First-principles data

## CaY2Cu2Al7 (R-3m), gallium replacing aluminum (6-fold site), substituted fraction x = 1/28
DFT (PBEsol) results
substitution energy: -0.12 eV